Relaxed structures from a DFT study of these cases:
- MoO2Cl2 adsorbed on a full inhibitor layer of butanethiol (bound by BuSH + F* → C4H9S* + HF; 4.2 per nm²) on amorphous HfO2 with 6.7 F per nm²
- the reaction [C4H9S]* + MoO2Cl2 → Cl* + [C4H9S]MoO2Cl at a full inhibitor layer of butanethiol (bound by BuSH + F* → C4H9S* + HF; 4.2 per nm²) on amorphous HfO2 with 6.7 F per nm²
- the reaction MoO2Cl2 → MoO2Cl* + Cl* at a full inhibitor layer of butanethiol (bound by BuSH + F* → C4H9S* + HF; 4.2 per nm²) on amorphous HfO2 with 6.7 F per nm²
- MoO2Cl2 adsorbed on a full inhibitor layer of butanethiol (bound by BuSH + F* → C4H9S* + HF; 4.2 per nm²), less one molecule per cell, on amorphous HfO2 with 6.7 F per nm²
- the reaction [C4H9S]* + MoO2Cl2 → Cl* + [C4H9S]MoO2Cl at a full inhibitor layer of butanethiol (bound by BuSH + F* → C4H9S* + HF; 4.2 per nm²), less one molecule per cell, on amorphous HfO2 with 6.7 F per nm²
- the reaction MoO2Cl2 → MoO2Cl* + Cl* at a full inhibitor layer of butanethiol (bound by BuSH + F* → C4H9S* + HF; 4.2 per nm²), less one molecule per cell, on amorphous HfO2 with 6.7 F per nm²

They can include metastable forms and reference structures, such as a clean host or a free molecule. Learned potentials proposed many of the starting structures, and made any amorphous part.

A slab (C20Cl2F3H51Hf28MoO57S5), relaxed in r2SCAN+rVV10 with the first 49 atoms held:
167
Lattice="11.0452 0 0 -0.3012 10.8186 0 0 0 32.5" pbc="T T F"
H 3.936 6.808 6
O 4.147 7.473 6.655
H 0.503 1.544 7.021
H 2.618 3.776 7.005
O 1.034 0.885 7.479
O 1.971 3.436 7.627
H 6.892 8.544 7.691
O 1.544 9.102 7.869
O 9.528 8.735 8.066
Hf 3.057 7.979 8.209
H 4.377 10.627 8.22
O 2.018 6.307 8.3
O 4.565 9.685 8.312
O 6.901 8.257 8.61
Hf -0.088 9.996 8.559
O 10.165 4.413 8.75
Hf 2.333 1.742 8.914
O 4.261 1.958 8.916
Hf 1.026 4.792 8.981
H 6.879 6.044 8.958
O 9.872 0.572 9.287
O 6.962 5.309 9.578
O 7.571 2.533 9.751
Hf 8.725 8.243 9.782
O 1.72 0.124 9.932
Hf 5.617 9.168 10.042
O 1.548 3.061 10.13
Hf 8.717 4.309 10.109
O 3.958 7.954 10.117
Hf 5.618 2.347 10.356
O 9.403 6.454 10.389
O 10.53 9.066 10.431
O 5.564 0.263 10.567
Hf 8.797 1.012 10.78
O 7.66 9.826 10.836
O 0.983 5.385 10.872
O 5.046 4.194 10.951
O 6.887 7.56 10.973
O 9.74 2.813 11.216
Hf 6.206 5.764 11.69
O 1.466 8.172 11.661
Hf 0.733 10.249 11.7
Hf -0.152 6.857 11.828
Hf 0.517 3.438 11.92
O 7.726 4.499 11.956
O 4.279 2.079 12.061
O 6.846 1.814 12.203
Hf 3.387 7.977 12.179
O 5.192 9.052 12.168
O 9.997 0.169 12.236
O 1.011 1.506 12.343
O 4.172 6.14 12.347
O 10.291 5.034 12.606
O 2.785 10.188 12.587
Hf 5.134 0.304 12.662
Hf 4.033 3.964 12.793
O 9.411 8.1 12.827
Hf 7.392 8.699 12.755
O 2.052 4.125 13.211
O 6.806 6.866 13.414
O 6.654 10.432 13.539
Hf 7.403 3.2 13.578
O 5.78 4.385 13.61
O 0.382 9.909 13.741
O 0.403 6.848 13.941
Hf 10.785 1.086 13.952
O 8.834 1.746 14.114
O -0.026 3.136 14.23
O 3.003 8.071 14.235
O 4.416 0.186 14.611
O 3.827 2.814 14.562
Hf 10.3 5.117 14.59
Hf 2.212 10.069 14.748
O 8.291 4.74 14.777
Hf 10.157 8.569 14.828
O 7.937 8.708 14.914
O 1.581 1.193 15.007
O 6.484 1.903 15.039
Hf 7.84 0.314 15.135
Hf 1.931 3.299 15.14
Hf 7.517 6.63 15.28
Hf 1.964 6.804 15.401
O 3.363 5.229 15.543
O 9.602 10.603 15.506
O 9.515 6.779 15.599
O 0.853 5.003 15.829
O 0.957 8.6 15.825
Hf 4.681 1.699 15.949
F 5.494 6.946 15.912
O 9.122 1.851 16.776
F 2.923 2.699 16.876
F 5.369 3.466 16.91
Hf 4.618 5.365 17.08
S 3.318 10.455 17.067
S 6.932 0.172 17.509
H 8.734 4.15 17.455
Mo 9.9 0.518 17.553
O 0.484 0.906 17.565
S 7.116 5.898 17.708
S 3.03 7.273 17.719
H 5.344 8.975 17.726
Cl 9.601 8.953 17.84
H 10.744 3.313 18.009
H 7.071 8.718 18.073
C 6.217 9.372 18.244
C 8.319 4.669 18.32
H 9.928 6.074 18.526
H 0.927 7.909 18.506
H 1.441 10.166 18.506
H 1.05 4.295 18.551
H 1.119 6.166 18.694
C 2.489 10.403 18.681
C 0.229 3.666 18.895
H 7.771 3.932 18.91
C 1.598 7.126 18.865
H 2.592 1.712 18.98
C 9.379 5.371 19.162
H 2.947 9.555 19.19
H 5.807 3.13 19.251
H 0.678 2.797 19.376
S 3.985 4.751 19.374
C 2.95 0.835 19.522
H 4.016 0.996 19.714
C 5.957 9.54 19.733
Cl 9.475 0.8 19.793
C 10.333 4.392 19.846
H 8.871 5.978 19.92
H 5.054 7.584 19.923
H 5.057 10.147 19.877
C 5.214 3.577 20.053
H 6.78 10.099 20.188
C 1.915 7.324 20.342
H 9.74 3.657 20.398
H 6.738 7.645 20.376
C 5.795 8.2 20.443
H 4.65 2.773 20.522
H 2.746 8.026 20.468
H 1.129 0.573 20.62
H -0.126 4.931 20.598
H 6.651 5.074 20.625
H 0.425 8.84 20.683
C 2.195 0.688 20.841
H 2.252 6.382 20.777
H -0.168 7.209 20.894
H 7.67 2.778 20.957
C 6.101 4.248 21.09
C 0.694 7.858 21.087
H 2.18 2.813 21.293
H 2.203 10.578 21.336
C 7.072 3.265 21.736
C 2.397 1.863 21.789
H 5.467 4.704 21.859
C 5.392 8.371 21.9
H 4.445 8.913 21.983
H 3.427 1.907 22.152
H 6.506 2.462 22.221
H 8.547 4.755 22.288
H 5.265 7.405 22.393
H 6.143 8.94 22.454
C 0.944 7.957 22.585
H 1.746 1.781 22.662
C 7.988 3.937 22.75
H 1.812 8.586 22.796
H 1.142 6.972 23.015
H 0.087 8.385 23.108
H 8.712 3.236 23.168
H 7.412 4.358 23.577

A slab (C20Cl2F3H51Hf28MoO57S5), relaxed in r2SCAN+rVV10 with the first 49 atoms held:
167
Lattice="11.0452 0 0 -0.3012 10.8186 0 0 0 32.5" pbc="T T F"
H 3.936 6.808 6
O 4.147 7.473 6.655
H 0.503 1.544 7.021
H 2.618 3.776 7.005
O 1.034 0.885 7.479
O 1.971 3.436 7.627
H 6.892 8.544 7.691
O 1.544 9.102 7.869
O 9.528 8.735 8.066
Hf 3.057 7.979 8.209
H 4.377 10.627 8.22
O 2.018 6.307 8.3
O 4.565 9.685 8.312
O 6.901 8.257 8.61
Hf -0.088 9.996 8.559
O 10.165 4.413 8.75
Hf 2.333 1.742 8.914
O 4.261 1.958 8.916
Hf 1.026 4.792 8.981
H 6.879 6.044 8.958
O 9.872 0.572 9.287
O 6.962 5.309 9.578
O 7.571 2.533 9.751
Hf 8.725 8.243 9.782
O 1.72 0.124 9.932
Hf 5.617 9.168 10.042
O 1.548 3.061 10.13
Hf 8.717 4.309 10.109
O 3.958 7.954 10.117
Hf 5.618 2.347 10.356
O 9.403 6.454 10.389
O 10.53 9.066 10.431
O 5.564 0.263 10.567
Hf 8.797 1.012 10.78
O 7.66 9.826 10.836
O 0.983 5.385 10.872
O 5.046 4.194 10.951
O 6.887 7.56 10.973
O 9.74 2.813 11.216
Hf 6.206 5.764 11.69
O 1.466 8.172 11.661
Hf 0.733 10.249 11.7
Hf -0.152 6.857 11.828
Hf 0.517 3.438 11.92
O 7.726 4.499 11.956
O 4.279 2.079 12.061
O 6.846 1.814 12.203
Hf 3.387 7.977 12.179
O 5.192 9.052 12.168
O 9.967 0.186 12.256
O 1.004 1.504 12.352
O 4.17 6.152 12.356
O 10.285 5.045 12.599
O 2.803 10.189 12.585
Hf 5.141 0.316 12.672
Hf 7.376 8.724 12.745
Hf 4.005 3.96 12.762
O 9.394 8.117 12.789
O 2.026 4.155 13.216
O 6.829 6.875 13.445
O 5.774 4.343 13.468
Hf 7.386 3.192 13.601
O 6.649 10.452 13.558
O 0.421 9.912 13.713
O 0.382 6.866 13.941
Hf 10.757 1.073 13.985
O -0.057 3.147 14.218
O 8.816 1.761 14.283
O 2.95 8.09 14.267
O 4.394 0.229 14.618
O 3.803 2.907 14.61
Hf 10.27 5.136 14.582
Hf 10.126 8.616 14.744
Hf 2.221 10.1 14.744
O 8.304 4.738 14.799
O 7.915 8.736 14.902
O 1.555 1.206 15.044
O 6.439 1.944 15.048
Hf 1.882 3.312 15.132
Hf 7.89 0.224 15.182
Hf 7.477 6.67 15.303
O 9.582 10.541 15.361
Hf 1.858 6.872 15.453
F 5.957 5.329 15.634
O 3.303 5.358 15.632
O 9.48 6.833 15.616
O 0.808 5.016 15.842
O 0.873 8.643 15.85
Hf 4.663 1.731 15.975
Cl 5.508 7.879 16.583
F 2.745 2.763 16.935
H -0.049 2.463 17.004
F 5.1 3.516 17.113
Hf 4.557 5.512 17.092
H 9.297 2.011 17.154
S 3.179 10.506 17.164
S 6.761 0.67 17.417
H 7.778 3.568 17.408
C 10.246 2.057 17.69
H 9.962 4.766 17.783
H 10.539 1.033 17.922
S 2.722 7.18 17.966
H 1.001 10.082 17.98
H 1.718 0.982 18.137
S 7.19 5.759 18.107
C 7.981 4.12 18.326
C 1.778 10.785 18.295
H 0.491 6.427 18.459
C 9.463 4.276 18.628
H 6.902 9.457 18.654
H 1.665 5.16 18.824
C 10.133 2.936 18.924
C 1.462 6.231 18.919
C 6.402 10.397 18.886
H 7.473 3.595 19.138
H 5.345 10.179 19.056
H 0.084 3.121 19.34
H 3.807 2.668 19.421
H 5.554 2.81 19.355
H 9.578 4.947 19.481
H 9.565 2.417 19.705
S 4.395 4.918 19.684
C 2.161 10.542 19.745
H 2.61 9.548 19.84
H 8.435 0.292 19.941
C 4.674 3.117 19.917
C 7.347 0.279 20.077
H 3.234 0.441 20.052
H 7.032 1.328 20.093
H 0.176 9.965 20.337
C 1.483 6.676 20.376
H 1.047 7.679 20.447
Mo 6.41 6.281 20.462
H 0.827 0.844 20.597
Cl 8.465 7.395 20.554
H 2.522 6.764 20.712
C 0.957 10.656 20.676
O 5.357 7.558 20.785
H 10.738 5.653 21.001
H 1.168 4.715 21.185
C 0.742 5.718 21.3
H 4.913 1.622 21.392
C 4.751 2.707 21.376
H 7.019 9.42 21.425
C 6.704 10.464 21.42
H 5.615 10.45 21.548
H 2.64 2.548 21.751
H 5.633 3.156 21.84
O 6.593 5.258 21.795
H 3.323 4.116 22.147
C 1.32 10.356 22.124
C 3.514 3.04 22.198
H 1.735 9.35 22.219
H 2.375 0.239 22.49
H 8.754 0.363 22.475
C 7.665 0.387 22.573
H 7.36 1.437 22.596
C 0.822 6.153 22.756
H 0.452 10.426 22.782
H 0.359 7.133 22.894
H 1.862 6.227 23.086
H 0.309 5.449 23.412
H 7.107 10.761 23.535
H 3.898 1.555 23.737
C 3.67 2.62 23.653
H 4.489 3.169 24.124
H 2.762 2.815 24.225

A slab (C16ClF3H42Hf28O55S4), relaxed in r2SCAN+rVV10 with the first 49 atoms held:
149
Lattice="11.0452 0 0 -0.3012 10.8186 0 0 0 32.5" pbc="T T F"
H 3.936 6.808 6
O 4.147 7.473 6.655
H 0.503 1.544 7.021
H 2.618 3.776 7.005
O 1.034 0.885 7.479
O 1.971 3.436 7.627
H 6.892 8.544 7.691
O 1.544 9.102 7.869
O 9.528 8.735 8.066
Hf 3.057 7.979 8.209
H 4.377 10.627 8.22
O 2.018 6.307 8.3
O 4.565 9.685 8.312
O 6.901 8.257 8.61
Hf -0.088 9.996 8.559
O 10.165 4.413 8.75
Hf 2.333 1.742 8.914
O 4.261 1.958 8.916
Hf 1.026 4.792 8.981
H 6.879 6.044 8.958
O 9.872 0.572 9.287
O 6.962 5.309 9.578
O 7.571 2.533 9.751
Hf 8.725 8.243 9.782
O 1.72 0.124 9.932
Hf 5.617 9.168 10.042
O 1.548 3.061 10.13
Hf 8.717 4.309 10.109
O 3.958 7.954 10.117
Hf 5.618 2.347 10.356
O 9.403 6.454 10.389
O 10.53 9.066 10.431
O 5.564 0.263 10.567
Hf 8.797 1.012 10.78
O 7.66 9.826 10.836
O 0.983 5.385 10.872
O 5.046 4.194 10.951
O 6.887 7.56 10.973
O 9.74 2.813 11.216
Hf 6.206 5.764 11.69
O 1.466 8.172 11.661
Hf 0.733 10.249 11.7
Hf -0.152 6.857 11.828
Hf 0.517 3.438 11.92
O 7.726 4.499 11.956
O 4.279 2.079 12.061
O 6.846 1.814 12.203
Hf 3.387 7.977 12.179
O 5.192 9.052 12.168
O 9.957 0.188 12.261
O 1.001 1.499 12.353
O 4.18 6.149 12.361
O 10.288 5.037 12.596
O 2.798 10.19 12.578
Hf 5.141 0.315 12.676
Hf 7.38 8.72 12.739
Hf 4.03 3.963 12.798
O 9.396 8.109 12.787
O 2.049 4.141 13.204
O 6.831 6.86 13.415
O 6.662 10.446 13.544
Hf 7.375 3.178 13.608
O 5.774 4.403 13.621
O 0.411 9.903 13.709
O 0.371 6.848 13.938
Hf 10.757 1.071 13.986
O -0.039 3.144 14.22
O 2.929 8.079 14.239
O 8.823 1.786 14.299
O 4.4 0.173 14.621
O 3.798 2.828 14.57
Hf 10.284 5.121 14.577
O 8.301 4.739 14.748
Hf 10.126 8.61 14.742
Hf 2.211 10.08 14.739
O 7.921 8.704 14.894
O 6.427 1.898 15.001
O 1.543 1.19 15.054
Hf 1.91 3.299 15.126
Hf 7.881 0.234 15.171
Hf 7.502 6.619 15.249
Hf 1.881 6.839 15.432
O 9.574 10.537 15.354
O 3.339 5.291 15.558
O 9.471 6.814 15.629
O 0.83 5.002 15.826
O 0.869 8.611 15.834
Hf 4.657 1.683 15.972
Cl 5.347 7.762 16.161
F 6.707 5.52 16.821
F 2.825 2.709 16.902
F 5.206 3.528 16.88
Hf 4.591 5.475 17.044
S 3.127 10.482 17.164
S 6.771 0.615 17.426
S 2.718 7.139 17.897
H 0.921 10.028 17.868
H 1.564 0.948 17.966
H 5.526 9.358 18.146
H 0.443 6.411 18.207
C 1.65 10.773 18.197
H 1.591 5.123 18.623
H 7.234 9.49 18.609
C 6.278 10.019 18.571
C 1.377 6.187 18.732
H 4.367 2.549 19.28
H 6.014 3.17 19.423
S 4.351 4.944 19.429
C 1.948 10.612 19.677
H 5.248 0.286 19.834
C 4.999 3.27 19.807
H 2.418 9.637 19.845
C 5.836 10.476 19.947
H 2.977 0.55 19.994
C 1.277 6.575 20.196
H -0.054 10.006 20.168
H 0.993 7.631 20.277
H 4.748 8.667 20.339
H 6.909 0.282 20.409
H 0.542 0.902 20.377
H 10.331 5.793 20.461
C 0.687 10.731 20.526
H 2.263 6.47 20.66
H 0.568 4.655 20.837
C 5.497 9.288 20.842
C 0.269 5.705 20.937
H 6.381 8.654 20.967
H 2.89 2.408 21.333
C 4.953 3.015 21.308
H 5.388 2.025 21.495
H 5.596 3.739 21.819
H 3.147 4.073 21.799
C 3.553 3.064 21.911
C 0.961 10.5 22.006
H 4.073 10.337 22.089
H 1.392 9.51 22.173
C 4.973 9.728 22.202
H 1.97 0.417 22.393
C 0.168 6.073 22.411
H -0.128 7.117 22.536
H 0.048 10.574 22.601
H 5.714 10.328 22.736
H 4.719 8.872 22.83
H 10.482 5.452 22.932
H 1.133 5.943 22.908
C 3.541 2.657 23.377
H 3.926 1.643 23.51
H 2.533 2.689 23.795
H 4.169 3.324 23.973

A molecule (C4ClH9MoO2S), relaxed in r2SCAN+rVV10:
18
C4ClH9MoO2S
C 1.484 -1.838 -1.634
C 1.183 -1.258 -0.259
C 0.598 0.15 -0.348
C 0.3 0.713 1.029
S -0.391 2.422 0.951
H 2.209 -1.221 -2.169
H 1.894 -2.846 -1.557
H 0.579 -1.89 -2.241
H 2.096 -1.237 0.344
H 0.477 -1.907 0.27
H 1.296 0.812 -0.869
H -0.323 0.128 -0.936
H 1.207 0.817 1.629
H -0.384 0.069 1.585
Mo -2.621 1.897 0.939
O -2.812 0.542 -0.051
O -3.435 3.215 0.281
Cl -3.356 1.431 3.035

A slab (C16Cl2F4H42Hf28MoO57S4), relaxed in r2SCAN+rVV10 with the first 49 atoms held:
154
Lattice="11.0452 0 0 -0.3012 10.8186 0 0 0 30" pbc="T T F"
H 3.936 6.808 6
O 4.147 7.473 6.655
H 0.503 1.544 7.021
H 2.618 3.776 7.005
O 1.034 0.885 7.479
O 1.971 3.436 7.627
H 6.892 8.544 7.691
O 1.544 9.102 7.87
O 9.528 8.735 8.066
Hf 3.057 7.979 8.209
H 4.377 10.627 8.22
O 2.018 6.307 8.3
O 4.565 9.685 8.312
O 6.901 8.257 8.61
Hf -0.088 9.996 8.559
O 10.165 4.413 8.75
Hf 2.333 1.742 8.914
O 4.261 1.958 8.916
Hf 1.026 4.792 8.981
H 6.879 6.044 8.958
O 9.872 0.572 9.287
O 6.962 5.309 9.578
O 7.571 2.533 9.751
Hf 8.725 8.243 9.782
O 1.72 0.124 9.932
Hf 5.617 9.168 10.042
O 1.548 3.061 10.13
Hf 8.717 4.309 10.109
O 3.958 7.954 10.117
Hf 5.618 2.347 10.356
O 9.403 6.454 10.389
O 10.53 9.066 10.431
O 5.564 0.263 10.567
Hf 8.797 1.012 10.78
O 7.66 9.826 10.836
O 0.983 5.385 10.872
O 5.046 4.194 10.951
O 6.887 7.56 10.973
O 9.74 2.813 11.216
Hf 6.206 5.764 11.69
O 1.466 8.172 11.661
Hf 0.733 10.249 11.7
Hf -0.152 6.857 11.828
Hf 0.517 3.438 11.92
O 7.726 4.499 11.956
O 4.279 2.079 12.061
O 6.846 1.814 12.203
Hf 3.387 7.977 12.179
O 5.192 9.052 12.168
O 9.968 0.185 12.251
O 1.008 1.5 12.354
O 4.176 6.148 12.355
O 10.279 5.039 12.6
O 2.808 10.204 12.584
Hf 5.122 0.312 12.687
Hf 7.364 8.701 12.741
Hf 4.04 3.957 12.816
O 9.395 8.115 12.797
O 2.055 4.117 13.187
O 6.828 6.85 13.411
O 6.656 10.435 13.532
Hf 7.385 3.175 13.601
O 5.786 4.389 13.629
O 0.425 9.91 13.706
O 0.405 6.841 13.9
Hf 10.756 1.072 13.975
O -0.04 3.145 14.201
O 2.985 8.114 14.246
O 8.836 1.791 14.282
O 3.807 2.794 14.585
Hf 10.301 5.118 14.579
O 4.412 0.201 14.656
Hf 10.135 8.619 14.733
Hf 2.22 10.104 14.746
O 8.303 4.741 14.796
O 7.892 8.686 14.924
Hf 7.885 0.223 15.147
O 1.529 1.193 15.062
O 6.476 1.886 15.051
Hf 1.912 3.267 15.097
Hf 7.541 6.634 15.271
O 9.579 10.526 15.333
O 3.387 5.361 15.382
Hf 1.889 6.855 15.367
O 9.53 6.822 15.59
O 0.875 5.014 15.802
O 0.892 8.606 15.804
F 5.498 7.092 15.856
Hf 4.712 1.709 16.054
F 5.368 3.688 16.579
H 9.739 2.528 16.814
F 2.848 2.843 16.886
Hf 4.597 5.529 16.873
H 7.958 3.745 17.079
S 3.16 10.488 17.133
S 6.852 0.331 17.417
H 0.267 3.115 17.39
H 5.576 8.959 17.549
C 10.452 2.488 17.645
H 0.113 10.309 17.637
H 10.796 1.458 17.727
S 7.084 5.876 17.718
S 2.899 7.2 17.797
C 7.856 4.248 18.04
H 7.262 8.967 18.122
H 9.854 5.039 18.22
C 6.304 9.491 18.163
H 2.069 1.133 18.406
H 0.953 9.007 18.432
C 2.301 0.07 18.485
O 4.72 2.112 18.509
C 0.723 10.071 18.514
H 7.146 3.678 18.641
H 1.732 5.203 18.586
H 0.709 6.649 18.562
F 4.148 4.647 18.656
C 9.181 4.372 18.774
C 1.696 6.264 18.836
C 9.835 2.999 18.941
H 9.001 10.189 18.94
H 9.09 2.284 19.308
H 2.563 10.733 19.41
H 9.641 8.645 19.517
C 5.812 9.615 19.593
H 4.826 10.091 19.578
H 10.616 3.059 19.705
H 9.006 4.836 19.748
H 5.106 7.585 19.71
C 9.589 9.717 19.733
C -0.066 10.333 19.793
Mo 4.225 2.907 19.946
H 0.152 0.594 19.963
O 2.557 3.098 19.989
H 6.472 10.287 20.151
C 1.984 6.505 20.306
C 5.723 8.269 20.303
H 6.718 7.813 20.35
H 2.973 6.103 20.55
H 2.033 7.583 20.496
H 0.492 9.935 20.649
H 9.044 9.844 20.671
H 0.822 4.813 20.944
Cl 5.585 4.411 21.044
H -0.042 6.342 21.011
C 0.928 5.87 21.205
Cl 4.52 1.304 21.518
C 5.137 8.396 21.702
H 4.131 8.823 21.665
H 5.069 7.425 22.195
H 5.748 9.051 22.328
C 1.289 6.002 22.678
H 2.238 5.503 22.888
H 1.398 7.051 22.963
H 0.527 5.558 23.319

A slab (C16Cl2F4H42Hf28MoO57S4), relaxed in r2SCAN+rVV10 with the first 49 atoms held:
154
Lattice="11.0452 0 0 -0.3012 10.8186 0 0 0 30" pbc="T T F"
H 3.936 6.808 6
O 4.147 7.473 6.655
H 0.503 1.544 7.021
H 2.618 3.776 7.005
O 1.034 0.885 7.479
O 1.971 3.436 7.627
H 6.892 8.544 7.691
O 1.544 9.102 7.87
O 9.528 8.735 8.066
Hf 3.057 7.979 8.209
H 4.377 10.627 8.22
O 2.018 6.307 8.3
O 4.565 9.685 8.312
O 6.901 8.257 8.61
Hf -0.088 9.996 8.559
O 10.165 4.413 8.75
Hf 2.333 1.742 8.914
O 4.261 1.958 8.916
Hf 1.026 4.792 8.981
H 6.879 6.044 8.958
O 9.872 0.572 9.287
O 6.962 5.309 9.578
O 7.571 2.533 9.751
Hf 8.725 8.243 9.782
O 1.72 0.124 9.932
Hf 5.617 9.168 10.042
O 1.548 3.061 10.13
Hf 8.717 4.309 10.109
O 3.958 7.954 10.117
Hf 5.618 2.347 10.356
O 9.403 6.454 10.389
O 10.53 9.066 10.431
O 5.564 0.263 10.567
Hf 8.797 1.012 10.78
O 7.66 9.826 10.836
O 0.983 5.385 10.872
O 5.046 4.194 10.951
O 6.887 7.56 10.973
O 9.74 2.813 11.216
Hf 6.206 5.764 11.69
O 1.466 8.172 11.661
Hf 0.733 10.249 11.7
Hf -0.152 6.857 11.828
Hf 0.517 3.438 11.92
O 7.726 4.499 11.956
O 4.279 2.079 12.061
O 6.846 1.814 12.203
Hf 3.387 7.977 12.179
O 5.192 9.052 12.168
O 9.97 0.188 12.252
O 1.009 1.502 12.354
O 4.174 6.148 12.358
O 10.28 5.04 12.602
O 2.806 10.203 12.585
Hf 5.126 0.313 12.685
Hf 7.363 8.699 12.741
Hf 4.038 3.956 12.811
O 9.393 8.115 12.798
O 2.054 4.126 13.192
O 6.818 6.852 13.414
O 6.66 10.437 13.526
Hf 7.384 3.177 13.6
O 5.784 4.388 13.623
O 0.424 9.909 13.708
O 0.401 6.844 13.906
Hf 10.761 1.075 13.978
O -0.037 3.15 14.208
O 2.985 8.109 14.247
O 8.84 1.795 14.285
O 3.806 2.796 14.581
Hf 10.294 5.124 14.581
O 4.412 0.198 14.651
Hf 10.133 8.614 14.736
Hf 2.218 10.105 14.744
O 8.293 4.748 14.793
O 7.884 8.688 14.927
O 6.473 1.886 15.036
Hf 7.888 0.223 15.141
O 1.532 1.196 15.065
Hf 1.915 3.283 15.105
Hf 7.52 6.636 15.278
O 9.58 10.525 15.333
O 3.369 5.33 15.435
Hf 1.896 6.853 15.372
O 9.515 6.824 15.595
O 0.861 5.02 15.81
O 0.89 8.602 15.807
F 5.478 7.06 15.879
Hf 4.711 1.708 16.038
F 5.366 3.671 16.603
H 9.832 2.584 16.825
F 2.856 2.819 16.891
Hf 4.575 5.502 16.939
H 8.058 3.81 17.004
S 3.166 10.498 17.132
S 6.852 0.355 17.405
H 0.302 3.158 17.548
H 5.557 8.997 17.6
H 0.121 10.353 17.607
C 10.481 2.506 17.704
S 7.078 5.862 17.731
H 10.834 1.477 17.752
S 2.914 7.249 17.786
C 7.861 4.228 17.99
H 7.242 9.006 18.171
C 6.29 9.54 18.198
H 2.081 1.143 18.404
H 9.828 5.014 18.396
H 0.653 6.805 18.395
H 0.935 9.03 18.385
C 2.305 0.078 18.481
O 4.726 2.073 18.546
H 7.12 3.594 18.474
C 0.718 10.093 18.487
H 1.633 5.346 18.612
F 4.086 4.643 18.701
C 9.112 4.311 18.842
C 1.604 6.422 18.782
H 8.992 10.313 18.873
C 9.752 2.928 18.973
H 8.977 2.193 19.219
H 9.567 8.719 19.371
H 2.558 10.73 19.411
C 5.799 9.71 19.624
C 9.55 9.778 19.648
H 4.825 10.208 19.604
H 10.456 2.93 19.81
H 8.849 4.709 19.827
H 5.063 7.694 19.767
C -0.085 10.338 19.761
H 0.168 0.594 19.971
Mo 4.34 2.783 20.043
H 6.475 10.379 20.169
C 1.763 6.768 20.251
Cl 2.137 3.228 20.374
H 1.938 7.845 20.354
H 6.674 7.909 20.421
C 5.685 8.377 20.356
H 2.657 6.27 20.642
H 0.439 9.888 20.612
H 8.994 9.871 20.583
H 10.715 6.943 20.702
Cl 5.93 4.16 20.907
H 0.302 5.32 20.895
O 4.494 1.507 21.119
C 0.535 6.376 21.066
C 5.086 8.541 21.746
H 4.094 8.995 21.691
H 4.989 7.579 22.255
H 5.706 9.19 22.369
C 0.735 6.628 22.553
H 0.966 7.679 22.743
H 1.566 6.033 22.938
H -0.156 6.372 23.128
